First-principles data

isolated slab with 6 metal-atom layers built from bulk antipolar Pbca ZrO2 in the (100) orientation, 4 adsorbed H2O per face per 27 Å² surface unit cell, indices based on a 10.1 × 5.3 × 5.1 Å unit cell by r2SCAN+rVV10 (remark: this method missed its lab check; the bare film is only metastable) -> average adsorption energy E_ads per H2O molecule, referenced to the clean slab (negative if favourable) -1.298 eV
a free-standing (010) film of 6 cation layers cut from polar orthorhombic (Pca21) HfO2, polar axis c, with 1 × (O replaced by 2 Cl) on each face per 26 Å² cell by r2SCAN+rVV10 (remark: not checked against measurements; the bare film is only metastable) -> ΔE per O → 2 Cl exchange vs. the bare slab (HCl in, H2O out, negative if favorable) -1.657 eV, ΔIP vs. bare film (bulk VBM reference, mean of both surfaces) 1.06 eV
freestanding Hf0.5Zr0.5O2 membrane with (101) faces and 8 cation layers, derived from the polar oIII polymorph (Pca2_1), P ∥ c, alternating Hf/Zr planes, 3 O_ads (peroxo) per face per 37 Å² by LDA on r2SCAN+rVV10 geometries (remark: not checked against measurements; includes the effect of the field from its faces' net charge; the bare film is only metastable) -> reaction energy per O added to the bare film as a peroxide from O2 (negative if favourable) -0.089 eV